{"formula": "sylvite (muriate of potash)", "case": "in the unit cell of TlCl", "xc": "PBEsol", "mean electron mass [m_e]": 0.44, "lab value": "unstrained KCl (rock salt, Fm-3m): electron mass = 0.92 m_e (polaron mass)"}
{"formula": "TaFe2Ni", "sg": "P4/mmm", "case": "at 2.5 GPa", "xc": "r²SCAN", "computed band gap [eV]": 0.00}
{"formula": "InAlS2", "sg": "C2/m", "xc": "r²SCAN", "lowest optical phonon at the zone centre (negative if imaginary) [cm⁻¹]": 49.24}
{"formula": "rhombohedral BaAlGaB2O7", "sg": "No. 146", "case": "-1.2% uniaxial strain parallel to [11-20]", "xc": "DD-RSH-CAM", "computed smallest direct gap [eV]": 8.916}
{"formula": "Ga4N2AsSb", "sg": "P3m1", "xc": "r²SCAN", "remark": "without LO-TO splitting", "top optical phonon [cm-1]": 698}
{"formula": "tetragonal FeCu2Ga4", "sg": "No. 139", "xc": "r²SCAN", "mean distance to the nearest neighbour [Å]": 2.445, "lattice constant a [Å]": 4.027, "lattice constant c [Å]": 11.96, "mean distance from the Ga site to its 11 nearest neighbours [Å]": 2.666}
{"formula": "ZrCuSiAs-type LaZnAsO", "xc": "r²SCAN", "energy of formation [eV/atom]": -2.09}
{"formula": "In2Al2AsP3", "sg": "P3m1", "xc": "r²SCAN", "computed band gap [eV]": 1.39}